DFT results

| Formula | Case | Functional | Remark | Result |
|---|---|---|---|---|
| additional hafnium atom in the amorphous Ta$_{50}$Si$_{20}$N$_{30}$ matrix | relaxed from the largest voids, site-averaged | DFT-r2SCAN | this method missed its lab check; a learned potential made the glass; other atoms move most in some hops; an estimate, as the glass settled further at some sites; a lower path may be missing; single hops understate the barrier to diffusion | solution energy at the saddle point of the lowest-barrier hop, relative to bulk Hf 2.08 eV |
| additional molybdenum atom in the amorphous TaC matrix | relaxed from the largest voids, site-averaged | DFT-r2SCAN | this method missed its lab check; a learned potential made the glass; a lower path may be missing; an estimate, as the glass settled further at some sites; the glass settled further at some sites; single hops understate the barrier to diffusion | solution energy at the saddle point of the lowest-barrier hop, relative to bulk Mo 1.71 eV |
| additional tantalum atom in the amorphous Ru$_{80}$P$_{20}$ matrix | relaxed from the largest voids, site-averaged | PBEsol on r2SCAN geometries | not checked against measurements; a learned potential made the glass; other atoms move most in some hops | solution energy at the saddle point of the lowest-barrier hop, relative to bulk Ta 1.10 eV |